Computed values

With DFT-HSE06, we obtain for trigonal W₂VSe₄Te₂ [P3m1, No. 156] (on the lattice of TaW2Se4Te2) a magnetic moment of 0.11 μB/atom.